Simulation summary

crystal  space group  theory  result
BaSrCaWO6  P-1  r2SCAN + spin-orbit coupling  energy separation of the spin-split valence bands 0.00 meV; valence-band spin-splitting coefficient α 0.00 eV Å; conduction-electron spin splitting 0.00 meV; linear spin-splitting coefficient of the conduction band 0.00 eV Å
Mg3In2Sn4  C2/m  r2SCAN  zz component of the In electric-field-gradient tensor in its principal axis system 4.57 ×10²¹ V/m²; η of the EFG at In 0.64; magnitude of e²qQ/h at the In site 85.3 MHz; maximum indium nuclear quadrupole resonance (NQR) frequency 13.7 MHz
RbPuGeS4  P-1  r2SCAN+rVV10  effective valence band density of states (300 K) 8.1e+20 cm⁻³; valence-band separation E_v1 − E_v2 within the VBM spin channel 0.03 eV; depth of the opposite-spin valence-band top below the VBM 0.98 eV
DyAl3  R-3m  r2SCAN  Re ε_r at 633 nm wavelength 2.7; ε″(633 nm) 28
Na2CuMgCl5  Cmc21  r2SCAN  conduction-band density-of-states effective mass 0.39 m0; conduction-band effective DOS at 300 K 6.1e+18 cm⁻³; gap to the next-higher conduction band 1.11 eV; hole eff. mass 6.6 m0; hole density-of-states effective mass 7.7 m0; effective valence band density of states (300 K) 5.4e+20 cm⁻³
Ti2SnS4  C2/m  r2SCAN  3d orbital population per Ti atom (occupied states) 2.7; normalized first moment of the occupied Ti 3d projected density of states about E_F -3.30 eV; 5s orbital population per Sn atom (occupied states) 1.9; normalized first moment of the occupied Sn 5s projected density of states about E_F -6.43 eV; 5p orbital population per Sn atom (occupied states) 1.7; 3p orbital population per S atom (occupied states) 4.6
IrZnBi  I4/mmm  r2SCAN  unscreened free-electron (Drude) plasma energy 4.68 eV; smallest principal value of unscreened ħω_p 4.23 eV; lowest plasmon energy ħω_pl 16.78 eV; plasmonic figure of merit −ε′/ε″ at 633 nm 0.17; total solar absorptance of an opaque surface 39 %; luminous transmittance T_lum for a 10 nm thin film 21 %
Ba3La4O9  R3  HSE06  computed band gap E_g 4.4 eV